- hydroxylated α-Al2O3(0001), with 15.3 bridging OH per nm², Al atom (in C4H10AlO; bonded to O and C, and to 2 O of the surface) of the adsorbed product of the step O-AlEt2* + H2O2 → O-AlEt(OEt)* + H2O (earlier: AlEt3 monomer binds at O-H and loses Et as C2H6), coverage 0.73 per nm²: HSE06 ΔSCF on r2SCAN+rVV10 geometries (remark: its lab check passed, but had no case like this; its calibration, in a metal, may not carry over; the product may have lower forms) Al 2p3/2 core ionization energy (relative to the vacuum level of the surface with no adsorbate, calibrated using one experimental peak) 77.33 eV